1. gaseous PdF2, name: palladium difluoride: CCSD(T)//ωB97X-D3(BJ) (remark: not checked against measurements) anion vertical detachment energy 3.97 eV
2. amorphous InGaZnO4 of low density (5.24 g/cm³), O atom (bonded to 1 In and 2 Ga; to 1 In, 2 Ga and 1 Zn without the defect; 3.98 Å from the defect) at an O vacancy holding two H (charge 0; as two H on metals; the missing O was bonded to 2 In and 2 Zn; nearest metals In at 1.9 Å, In at 2.2 Å, Zn at 2.3 Å, Zn at 2.3 Å and Ga at 3.4 Å): HSE06 on r2SCAN geometries (remark: such values missed their lab check; a learned potential made the glass) C_Q (e²qQ/h) of ¹⁷O 4.47 MHz
3. Σ9 (110) twist grain boundary in bcc Ta: RPBE (remark: not checked against measurements; the cut leaves faces that lie above the crystal's plain ones) W_sep (work of separation) 4.21 J m-2
4. amorphous gallium zinc oxide with an atomic Ga:Zn ratio of 2:1, O atom (bonded to 3 Ga; 2.92 Å from the defect) at interstitial H (charge -1; as a hydroxyl; nearest metals Ga at 2.4 Å, Ga at 2.4 Å, Ga at 2.5 Å, Ga at 2.5 Å and Ga at 2.6 Å): LAK on r2SCAN geometries (remark: such values missed their lab check; a learned potential made the glass; metals trap two of the electrons, and in HSE06 such forms are almost never as stable as charge +1) C_Q (e²qQ/h) of ¹⁷O 3.62 MHz